First-principles data

Ta2W2CN3 [Imm2], (100)-oriented surface, 7.3-Å-thick slab by PET-OMat-S (machine-learned potential) -> E_surf 2.57 J/m^2
CrSi [P213], (001) surface, 4.5 Å film by LDA (remark: doubtful: it includes the strain energy of another functional's geometry) -> E_surf 2.18 J/m^2
Ag, (001)-oriented surface, 12.2-Å-thick slab by MACE-MPA-0 (machine-learned potential) -> E_surf 0.81 J/m^2 [experiment: Ag (Fm-3m): mean surface energy = 1.13 J/m² (solid-vapor)]
LaIrP [I41md], (110)-oriented surface, 4.4-Å-thick slab by r2SCAN+D3(BJ)-ATM (remark: doubtful: it includes the strain energy of another functional's geometry) -> E_surf 1.30 J/m^2
Ti3NbAl2C2 [P3m1], (11-20)-oriented surface, 4.6-Å-thick slab by PBE -> E_surf 2.46 J/m^2
PtNiCuAl2 [P3m1], (11-20)-oriented surface, 4.1-Å-thick slab by SevenNet-0 (machine-learned potential) -> E_surf 1.37 J/m^2
α-Ti, (11-20)-oriented surface, 5.9-Å-thick slab by PET-OMat-S (machine-learned potential) -> E_surf 1.83 J/m^2 [experiment: Ti (P63/mmc): mean surface energy = 1.7 J/m²]
Ta3Ti [Fm-3m], (110)-oriented surface, 9.3-Å-thick slab by optB88-vdW (remark: doubtful: it includes the strain energy of another functional's geometry) -> E_surf 2.41 J/m^2